Computed values

Formula & Symmetry & Functional & Magnetic moment per atom [μB per atom] \\
\hline
CdFe2S4 & Pban & DFT (r2SCAN) & 0.00 \\
Tl2AgGaF6 & Fm-3m & r²SCAN+rVV10 & 0.00 \\